DFT results

CdSb₂Se₄ in #12 was studied in HSE, where its computed VBM–CBM gap equals 1.42 eV.